{"compound": "a free-standing (001) film of 6 cation layers cut from polar orthorhombic (Pca21) ZrO2", "system": "polar axis c, 1×2 cell, with 2 × (OH⁻ added on the positive face and H⁺ added on the negative face), doped with 1 Zn for Zr and 1 O vacancy per 53 Å² cell, dopants in the outermost cation layer at the polarization's positive face", "method": "PBEsol on r2SCAN+rVV10 geometries", "remark": "not checked against measurements; the doped film is only metastable; sensitive to the arrangement of H", "dopant-induced shift in the vacuum-level step ΔE_vac (P+ surface minus P− surface) [eV]": 0.64}
{"compound": "freestanding Hf0.5Zr0.5O2 membrane with (111) faces and 6 cation layers, derived from the polar oIII polymorph (Pca2_1)", "system": "polar axis c, Hf and Zr in alternate planes, with 1 × (OH⁻ added on the positive face and H⁺ added on the negative face), doped with 1 Si for Hf per 45 Å² cell, dopants in the middle layers", "method": "LDA on r2SCAN+rVV10 geometries", "remark": "not checked against measurements; sensitive to the arrangement of H; its sign can depend on which middle layer the dopants took", "dopant-induced shift in the vacuum-level step ΔE_vac (P+ surface minus P− surface) [eV]": 0.31}
{"compound": "isolated slab with 6 metal-atom layers built from bulk P21/c HfO2 in the (-111) orientation", "system": "bare, doped with 2 Al for Hf and 1 O vacancy per 44 Å² cell, dopants in the second cation layer", "method": "LDA on r2SCAN+rVV10 geometries", "remark": "not checked against measurements; includes a move of the O vacancy to the surface", "Δ(E_vac,near − E_vac,far) on doping (faces near to and far from the dopants) [eV]": -0.24}
{"compound": "freestanding Hf0.5Zr0.5O2 membrane with (111) faces and 6 cation layers, derived from the polar oIII polymorph (Pca2_1)", "system": "polar axis c, Hf and Zr in alternate planes, with 1 × (OH⁻ added on the positive face and H⁺ added on the negative face), doped with 1 Ge for Hf per 45 Å² cell, dopants in the outermost cation layer at the polarization's positive face", "method": "LDA on r2SCAN+rVV10 geometries", "remark": "not checked against measurements; sensitive to the arrangement of H", "dopant-induced shift in the vacuum-level step ΔE_vac (P+ surface minus P− surface) [eV]": 1.07}
{"compound": "a free-standing (111) film of 6 cation layers cut from polar orthorhombic (Pca21) ZrO2", "system": "polar axis c, with 1 × (OH⁻ added on the positive face and H⁺ added on the negative face), doped with 2 Al for Zr and 1 O vacancy per 46 Å² cell, dopants in the middle layers", "method": "PBEsol on r2SCAN+rVV10 geometries", "remark": "not checked against measurements; sensitive to the arrangement of H; its sign can depend on which middle layer the dopants took", "dopant-induced shift in the vacuum-level step ΔE_vac (P+ surface minus P− surface) [eV]": 0.27}
{"compound": "isolated slab with 6 metal-atom layers built from bulk P21/c Hf0.5Zr0.5O2 in the (-111) orientation", "system": "Hf and Zr in alternate planes, with 2 H2O taken up on each face, doped with 1 Ti for Hf per 44 Å² cell, dopants in the middle layers", "method": "PBEsol on r2SCAN+rVV10 geometries", "remark": "not checked against measurements; sensitive to the arrangement of H; its sign can depend on which middle layer the dopants took", "doping-induced change in the vacuum-level step (face with the higher undoped vacuum level minus face with the lower) [eV]": 0.11}